Computed values

When gaseous SeH(SiMe3) (name: hydrido(trimethylsilyl)selenium) is calculated with B2GP-PLYP-D3(BJ)//ωB97X-D3(BJ) (remark: not checked against measurements), the vertical ionisation energy (VIE) is 8.77 eV and the adiabatic ionization energy is 8.48 eV.